According to r2SCAN meta-GGA, the hydrogen interstitial (H_i) in the vicinity of the bixbyite In₂O₃(001)–amorphous Al₂O₃ interface (4.9 Å into the amorphous Al2O3 from interface 2, bonded to 1 O at charge +1, bonded to 2 Al at charge -1) (remark: one site in one model; one charge is only metastable; its depth differs with its charge; the same calculation in HSE06 missed its lab check) has a position of the +1/-1 defect level above the bixbyite In₂O₃ valence band maximum of 3.05 eV.